DFT results

monoclinic ZnMg5O6 (C2/m) by r2SCAN → density 4.18 g/cm³, energy above competing phases 15 meV/atom, cohesive energy 4.99 eV/atom
hexagonal TlAgPd (P6_3/mmc) by r²SCAN+rVV10 → density 12.73 g/cm³, energy above competing phases 58 meV/atom, cohesive energy 3.42 eV/atom, states at Fermi level 0.34 per eV per atom
monoclinic CsSb2F7 (C2/c) by r²SCAN+rVV10 → density 4.88 g/cm³, energy above competing phases -10 meV/atom, cohesive energy 3.96 eV/atom
rhombohedral HfH2Te (R3m) by r²SCAN+rVV10 → density 9.36 g/cm³, energy above competing phases -43 meV/atom, cohesive energy 4.09 eV/atom
orthorhombic Ti3GeN (Cmcm) by r2SCAN → density 5.72 g/cm³, energy above competing phases -36 meV/atom, cohesive energy 5.81 eV/atom, states at Fermi level 0.47 per eV per atom
monoclinic Ta3NaO8 (P2_1/c) by r2SCAN → density 7.94 g/cm³, energy above competing phases 0 meV/atom, cohesive energy 6.99 eV/atom
orthorhombic VNa3O4 (Pmn2_1) by r2SCAN → density 2.60 g/cm³, energy above competing phases -82 meV/atom, cohesive energy 4.75 eV/atom [measured: VNa3O4 (cubic): density = 2.722 g/cm³]
hexagonal Sc3SeS2 (P6_3mc) by r2SCAN → density 4.12 g/cm³, energy above competing phases 58 meV/atom, states at Fermi level 0.60 per eV per atom
rhombohedral ZnK4F6 (R-3c) by r2SCAN → density 3.08 g/cm³, energy above competing phases 10 meV/atom, cohesive energy 3.81 eV/atom
tetragonal GaKTe2 (I-42d) by r2SCAN → density 4.15 g/cm³, energy above competing phases 35 meV/atom, cohesive energy 2.87 eV/atom
tetragonal Ta2B (I4/mcm) by r2SCAN → density 15.22 g/cm³, energy above competing phases 32 meV/atom, cohesive energy 7.91 eV/atom, states at Fermi level 0.44 per eV per atom [measured: density = 15.21 g/cm³ (tetragonal, theoretical density from lattice)]
orthorhombic Pt5Ni (Cmmm) by r2SCAN → density 19.46 g/cm³, energy above competing phases -3 meV/atom, cohesive energy 5.58 eV/atom, states at Fermi level 1.03 per eV per atom
tetragonal WFe2O6 (P4_2/mnm) by r²SCAN+U → density 6.73 g/cm³, energy above competing phases 13 meV/atom
orthorhombic AlMg2Sc (Pmmm) by r2SCAN → density 2.45 g/cm³, energy above competing phases 37 meV/atom, cohesive energy 2.96 eV/atom, states at Fermi level 0.43 per eV per atom
monoclinic IrDy6Se5 (C2/m) by r2SCAN → density 8.82 g/cm³, energy above competing phases -55 meV/atom, states at Fermi level 0.55 per eV per atom
Co3AlSi5 (C2/c) by r2SCAN → density 4.94 g/cm³, energy above competing phases 32 meV/atom, cohesive energy 4.95 eV/atom, states at Fermi level 0.43 per eV per atom
orthorhombic YGe3 (Cmcm) by r2SCAN → density 6.15 g/cm³, energy above competing phases 41 meV/atom, states at Fermi level 0.30 per eV per atom
beta-BeO by r2SCAN → density 2.91 g/cm³, energy above competing phases 15 meV/atom, cohesive energy 6.26 eV/atom [measured: density = 2.69 g/cm³ (beta, tetragonal); BeO (P63mc): cohesive energy = 280.55 kcal/mol (single crystal, atomization enthalpy at 298.15 K)]
hexagonal Pd2Mg5 (P6_3/mmc) by r2SCAN → density 4.20 g/cm³, energy above competing phases -4 meV/atom, cohesive energy 2.86 eV/atom, states at Fermi level 0.38 per eV per atom
Sm2PbTe (I41/amd) by r²SCAN+rVV10 → density 8.42 g/cm³, energy above competing phases -21 meV/atom, states at Fermi level 0.17 per eV per atom
cubic CrCu6O8 (Fm-3m) by r²SCAN+U → density 5.07 g/cm³, energy above competing phases 118 meV/atom
monoclinic V10BaO17 (C2/c) by r²SCAN+U → density 5.03 g/cm³, energy above competing phases -3 meV/atom
hexagonal SnIrZr (P-62m) by r2SCAN → density 11.55 g/cm³, energy above competing phases 18 meV/atom, cohesive energy 6.17 eV/atom, states at Fermi level 0.15 per eV per atom
ullmannite-type IrSbS by r2SCAN → density 10.25 g/cm³, energy above competing phases -109 meV/atom, cohesive energy 4.77 eV/atom [measured: density = 10.5 g/cm³ (tolovkite)]
NpSb (P4/mmm) by r2SCAN → density 10.62 g/cm³, energy above competing phases 193 meV/atom, cohesive energy 4.24 eV/atom, states at Fermi level 0.69 per eV per atom
monoclinic BiNaO2 (C2/c) by r2SCAN → density 7.06 g/cm³, energy above competing phases -19 meV/atom, cohesive energy 3.74 eV/atom
Y3ZrN4 (R-3m) by r2SCAN → density 6.20 g/cm³, energy above competing phases 10 meV/atom, cohesive energy 6.62 eV/atom, states at Fermi level 0.16 per eV per atom
orthorhombic Zn2Li3F7 (Cmc2_1) by r2SCAN → density 3.90 g/cm³, energy above competing phases 30 meV/atom, cohesive energy 4.00 eV/atom
monoclinic Sc3Se4 (C2/m) by r²SCAN+rVV10 → density 4.77 g/cm³, energy above competing phases 52 meV/atom, cohesive energy 5.28 eV/atom, states at Fermi level 0.23 per eV per atom
orthorhombic NiKPO4 (Pna2_1) by r²SCAN+U → density 3.26 g/cm³, energy above competing phases 28 meV/atom
gamma-CuI by r²SCAN+rVV10 → density 5.91 g/cm³, cohesive energy 2.96 eV/atom [measured: density = 5.653 g/cm³ (288 K), cohesive energy = 2.66 eV per atom (heats of formation)]
cubic In4Pd3Li (Im-3m) by r2SCAN → density 9.29 g/cm³, energy above competing phases 61 meV/atom, cohesive energy 3.44 eV/atom, states at Fermi level 0.28 per eV per atom